Simulation summary

rhombohedral NbSe₂H (space group R3m, no. 160) / optB88-vdW / mean atomic volume 17.4 A^3/atom
monoclinic Sr₂Sb₂O₄BrCl (space group Pm, no. 6) / r²SCAN / mean atomic volume 22.0 A^3/atom